1. L10 CoPd: MEAM (force field) ΔE_mix vs. Fm-3m Pd and Fm-3m Co -136.1 meV per atom